First-principles data

When NbMoN2 in P-3m1, no. 164 is calculated with PET-OMAD-S (machine-learned potential), the G_Hill is 201.6 GPa, the Hill-averaged Young's modulus is 502.5 GPa, the second-order elastic constant C11 is 514.6 GPa, the second-order elastic constant C12 is 210.2 GPa, the second-order elastic constant C13 is 206.0 GPa and the second-order elastic constant C33 is 725.0 GPa. When GeSiO4 in Cmmm, no. 65 is calculated with DFT-PBE, the G_Hill is 157.2 GPa, the Hill-averaged Young's modulus is 386.1 GPa, the ν (Hill average) is 0.228, the speed of sound (longitudinal, polycrystalline) is 9.319 km s⁻¹ and the polycrystalline transverse sound velocity is 5.529 km s⁻¹. When CsLiTa2O6 in Fm-3m, no. 225 is calculated with MACE-MPA-0+D3(BJ) (machine-learned potential), the G_Hill is 113.1 GPa and the Hill-averaged Young's modulus is 281.7 GPa. When HfTiC2 in Pmmn is calculated with PET-OMAD-S (machine-learned potential), the G_Hill is 164.0 GPa and the Hill-averaged Young's modulus is 401.8 GPa. We ran DFT-PBE on Sn2Si3 in Imm2, no. 44 and found that its G_Hill is 37.27 GPa and its Hill-averaged Young's modulus is 92.67 GPa. We ran PET-OMAD-S (machine-learned potential) on GaAl2NSb2 in Imm2 and found that its G_Hill is 36.27 GPa, its Hill-averaged Young's modulus is 92.67 GPa, its ν (Hill average) is 0.277, its speed of sound (longitudinal, polycrystalline) is 4.883 km s⁻¹, its polycrystalline transverse sound velocity is 2.710 km s⁻¹ and its θD from the mean sound velocity is 323.9 K. When TiW2NbSi4 in Pmm2, no. 25 is calculated with SevenNet-l3i5 (machine-learned potential), the G_Hill is 55.37 GPa, the Hill-averaged Young's modulus is 148.4 GPa, the ν (Hill average) is 0.340, the speed of sound (longitudinal, polycrystalline) is 5.158 km s⁻¹, the polycrystalline transverse sound velocity is 2.540 km s⁻¹ and the θD from the mean sound velocity is 344.2 K. When Cd2HgTe3 in P3m1 is calculated with Stillinger-Weber (force field), the G_Hill is 17.98 GPa, the Hill-averaged Young's modulus is 47.27 GPa, the second-order elastic constant C11 is 68.71 GPa, the second-order elastic constant C12 is 30.67 GPa, the second-order elastic constant C13 is 28.24 GPa and the second-order elastic constant C33 is 71.01 GPa.